Q: What does PW91 give for ScTaGe4 (F222)?
A: The calculated band gap is 0.00 eV.

Task: estimate the HSEsol result for tetragonal K1 Na3 Te2 (No. 115).
Answer: calculated band gap 2.65 eV